Calculated properties

crystal, system, functional, remark, ¹⁷O quadrupolar coupling constant C_Q [MHz]
amorphous form of InGaZnO4, "O atom (bonded to 3 Ga; 3.08 Å from the defect) at an O vacancy (charge +2; the missing O was bonded to 1 In, 1 Ga and 1 Zn; nearest metals In at 1.7 Å, Zn at 2.1 Å, Zn at 3.0 Å, Ga at 3.1 Å and Ga at 3.4 Å)", HSE06 on r²SCAN geometries, such values missed their lab check; a learned potential made the glass; includes a lasting rearrangement of the glass, 5.82